DFT results

[r2SCAN with semicore states] amorphous InZnO_x (In/Zn = 1/3), Zn atom (bonded to 4 O at 1.90 to 2.05 Å) (the higher in coupling of 2 such), non-defective cell, melt-quench realization 3 (remark: such values missed their lab check; a learned potential made the glass; the sign means little, as η is near 1): nuclear quadrupole coupling constant C_Q of ⁶⁷Zn = 16.4 MHz
[RPBE//r2SCAN+rVV10] clean Ru(0001), reaction Hf(OtBu)4 → C16H35HfO4* + H* (by C-H scission; Hf(OtBu)4 = tetrakis(tert-butoxo)hafnium), 1.57 nm² supercell (remark: r2SCAN+rVV10 missed its lab check on barriers): energy barrier with respect to the adsorbed state = 0.65 eV, E_TS − E(separated reactants) = 2.68 eV
[r2SCAN+rVV10 with HSE06 band edges] sphalerite ZnTe, Re substituting for Zn (remark: spin-orbit coupling matters here, and is left out; less sure for a partly filled d or f shell): (0/+) charge transition level above the VBM = 1.16 eV, (0/+) charge transition level below the CBM = 1.16 eV
[ωB97M-V//ωB97X-D3(BJ)] the gas-phase dissociation InH2Et⁺ → InH2 + C2H5⁺ (remark: not checked against measurements): energy change on dissociation at 0 K = 2.31 eV
[transition-state theory on ωB97M(2)//PBE0-D3(BJ)] the gas-phase reaction SiMe4 + HF → SiMe3F + CH4 (remark: not checked against measurements; the barrier from the reactants' complex may be much higher): base-10 logarithm of the per-molecule reaction rate in s⁻¹ at 200 °C and p(co-reactant) = 100 Pa = -13.5, base-10 logarithm of the per-molecule reaction rate in s⁻¹ at 300 °C and p(co-reactant) = 100 Pa = -10.6, base-10 logarithm of the per-molecule reaction rate in s⁻¹ at 400 °C and p(co-reactant) = 100 Pa = -8.5
[r²SCAN] HfRhSn in P-62c, r2SCAN structure: areal ballistic conductance for transport normal to the (0001) plane = 0.336 ×10¹⁵ S/m², areal ballistic conductance for transport normal to the (101̄0) plane = 0.116 ×10¹⁵ S/m², areal ballistic conductance for transport normal to the (112̄0) plane = 0.119 ×10¹⁵ S/m², areal ballistic conductance for transport normal to the (101̄1) plane = 0.239 ×10¹⁵ S/m²
[HSE06 ΔSCF on r2SCAN+rVV10 geometries] dried amorphous SiO2, with strained, exposed Si and 1.4 free OH per nm², O atom (bonded to C and Hf, and to Si of the surface; O-C 1.43 Å, O-Hf 2.09 Å, O-surface Si 1.85 Å) of intact adsorbed Hf(OMe)4, coverage 0.69 per nm² (remark: not checked against measurements; one small patch, and a learned potential made the glass; the surface is metastable, as it has a lower form; at best metastable, as a reacted form is lower): O 1s core-electron binding energy shift (ΔCEBE) relative to O bonded to both C and Hf in gas-phase tetramethoxyhafnium = 2.02 eV
[ωB97M-V//PBE0-D3(BJ)] gas-phase reaction Co(dmap)3 + H2O → Co(OH)(dmap)2 + Hdmap, dmap: 1-dimethylamino-2-propoxo (remark: not checked against measurements; a ground state's spin is unsure): ΔH_298K for the reaction = 3.5 kJ mol⁻¹, G(products) − G(reactants) at 298 K and 1 bar = -12 kJ mol⁻¹, G(products) − G(reactants) at 500 K and 1 bar = -24 kJ mol⁻¹, G(products) − G(reactants) at 700 K and 1 bar = -36 kJ mol⁻¹
[ωB97X-D3(BJ)] gaseous VCl3(SMe), name: trichloro(methanethiolato)vanadium: shortest central atom–ligand distance d(V–Cl) = 2.134 Å, largest V–Cl separation between centre and ligand = 2.139 Å, internuclear separation R(V–S) = 2.142 Å, narrowest Cl–V–Cl angle = 112 deg, θ_max(Cl–V–Cl) = 115 deg, smallest angle subtended at vanadium by its chlorine and sulfur neighbours = 104 deg
[HSE] α-quartz GeO₂ in P3₁21, H interstitial, charge 0, spin 1/2, about C1 symmetry, nucleus: O with 1 H at 0.98 Å and 1 Ge at 1.78 Å, 2.24 Å from the atom with the most spin (remark: this charge is never the stable one): smallest-magnitude principal value of the ¹⁷O hyperfine tensor = -205 MHz, ¹⁷O HFC principal value A_ii (second largest in magnitude) = -206 MHz, principal component of A(¹⁷O) with the largest absolute value = -244 MHz, core-polarization contribution to the ¹⁷O isotropic hyperfine coupling constant = 6.45 MHz
[transition-state theory on r2SCAN+rVV10] bare Mo(110), reaction MoO2Cl2 → MoO2Cl2* (between the inhibitors) at a full inhibitor layer of trimethoxy(propyl)silane (bound by Si(nPr)(OMe)3 → SiC5H13O2* + CH2O* + ½ H2; 2.0 per nm²), 1.54 nm² cell, gas at 10 Pa (remark: not checked against measurements; from a constrained structure, not a true saddle; the adsorbed precursor is ionized, so this holds only at about one per cell; the top may be a constrained point on the way into the layer; with estimated vibrations): log₁₀ of the net reaction rate per surface site (s⁻¹) at 250 °C, side reactions ignored = 4.2, log₁₀ of the net reaction rate per surface site (s⁻¹) at 400 °C, side reactions ignored = 4.2, log₁₀ of the net reaction rate per surface site (s⁻¹) at 550 °C, side reactions ignored = 4.1
[binary-encounter-Bethe (BEB) theory on Hartree-Fock orbitals with an ωB97M-V threshold] gaseous Ni(CO)(PMe3), name: carbonyl(trimethylphosphine)nickel (remark: not checked against measurements; its ionization threshold is unsure; Hartree-Fock's electronic state may differ from DFT's): peak total electron-impact ionisation cross-section = 18.3 Å², electron energy at the ionization cross section maximum = 85 eV